Computed values

transition-state theory on rev-vdW-DF2 on r²SCAN+rVV10 geometries gives one Kr atom in non-crystalline SiCN hydrogenated to 21 at.% H (cell formula Si46N32C26H28) (remark: not checked against measurements; the glass is a bond-switching model; uncertain by an order of magnitude or more; a real film may be far more permeable) a median log10 gas permeability over 5 cells (mol·m⁻¹·s⁻¹·Pa⁻¹, dilute limit, 25 °C) of -75.0, a median log10 gas permeability over 5 cells (mol·m⁻¹·s⁻¹·Pa⁻¹, dilute limit, 200 °C) of -52.6 and a median log10 gas permeability over 5 cells (mol·m⁻¹·s⁻¹·Pa⁻¹, dilute limit, 400 °C) of -41.3.
r²SCAN+rVV10 predicts that H-adsorbed Si(100) (θ = 6.8 H/nm², clean starting surface: p(2×2), buckled dimers) (1.18 nm² cell) (remark: this method missed its lab check on level shifts) has a ΔV_vac relative to the unmodified surface, referenced to the bulk-like potential in the slab interior of -0.41 eV.
HSE06 on r²SCAN geometries predicts that an O atom (neighbours Zn at 1.97 Å (which has 3 O), Zn at 1.99 Å (4 O), Zn at 2.00 Å (4 O), In at 2.33 Å (6 O); 2.31 Å from the defect) at an O vacancy (charge +1; the missing O was bonded to 4 Zn; nearest metals Zn at 1.8 Å, Zn at 1.8 Å, Zn at 1.9 Å, Zn at 2.1 Å and Ga at 3.4 Å) in a-InGaZnO (In:Ga:Zn = 5:1:6) (remark: a learned potential made the glass; it may ionize in a larger cell; this form is never the stable one in HSE06) has a N_s↑ − N_s↓ in the atom's PAW sphere of 0.006 electrons and a p spin population ρ_p inside the atom's PAW sphere of 0.036 electrons.
r²SCAN predicts that an O atom (bonded to 3 Ga at 1.80 to 2.04 Å) in Ga2O3 with an amorphous structure (defect-free, quenched sample 3) (remark: such values missed their lab check; a learned potential made the glass) has a ¹⁷O C_Q of 5.57 MHz and an electric-field-gradient (EFG) asymmetry η of 0.46.
LAK on r²SCAN geometries predicts that an O atom (bonded to 1 Ga and 2 Zn at 1.78 to 1.91 Å) in amorphous Ga-Zn oxide (Ga:Zn = 1:5) (defect-free, quenched sample 1) (remark: such values missed their lab check; a learned potential made the glass) has a ¹⁷O C_Q of 4.05 MHz.
HISS gives a nearest-neighbor V_Si–V_N pair in β-trisilicon tetranitride (No. 176) (on the N site with 3 Si neighbours at a mean 1.73 Å, net spin 0 μB at charge -1 and 1 μB at charge -2, in a metastable form at charge -1) (remark: one charge is never the lowest (negative U); from an extrapolated curve; such barriers missed their lab check, and real ones can be far lower) a classical activation energy for hole capture at charge -2, from the CC diagram of 0.45 eV.
rev-vdW-DF2 gives the reaction MoCp(CO)2(NO)(g) + 1/6 (CH3)3CNH2(g) → Mo(s) + 1/6 CH3C(CH2)CH3(g) + 11/8 CH2CHCCH(g) + 3/2 CO2(g) + 7/12 N2(g) (remark: this method missed its lab check, putting depositions too far uphill) an electronic contribution to the reaction energy of 1.79 eV, a free energy of reaction, ΔG_r, at 200 °C and a partial pressure of 1 bar for each gas of -0.23 eV, a free energy of reaction, ΔG_r, at 300 °C and a partial pressure of 1 bar for each gas of -0.62 eV and a free energy of reaction, ΔG_r, at 400 °C and a partial pressure of 1 bar for each gas of -1.00 eV.
HSE06 + Boltzmann transport with a constant mean free path gives In3Te4 (No. 166) (r2SCAN structure) (remark: not checked against measurements; without dispersion, so weakly bound layers or chains may lie too far apart) a three-axis-averaged transverse orbital Δρ/ρ(0) at Bℓ = 100 T nm (ℓ the mean free path) of 1.0 %, a three-axis-averaged transverse orbital Δρ/ρ(0) at Bℓ = 1000 T nm (ℓ the mean free path) of 63 %, an orbital Δρ_∥/ρ_0 averaged over three axes at Bℓ = 100 T·nm of 0.14 % and an orbital Δρ_∥/ρ_0 averaged over three axes at Bℓ = 1000 T·nm of 5.3 %.